wurtzite-phase Al₀.₆₇Sc₀.₃₃N(0001) layer between two platinum (111) contacts held at the same potential, 8 cation planes thick, ordered alloy with zigzag chains of the rarer cation, fcc Pt strained to fit the film, abrupt single-domain model, polarized from bottom to top, with one added H atom in the layer of cation plane 6 from the bottom, one per 55 Å², neutral cell, planes counted from the interface that the polarization points away from by r2SCAN+rVV10 (remark: not checked against measurements) -> defect-induced band shift in cation layer 1 with respect to the Fermi level -0.13 eV, defect-induced band shift in cation layer 2 with respect to the Fermi level -0.27 eV, defect-induced band shift in cation layer 3 with respect to the Fermi level -0.45 eV, defect-induced band shift in cation layer 4 with respect to the Fermi level -0.59 eV, defect-induced band shift in cation layer 5 with respect to the Fermi level -0.67 eV, defect-induced band shift in cation layer 6 with respect to the Fermi level -0.88 eV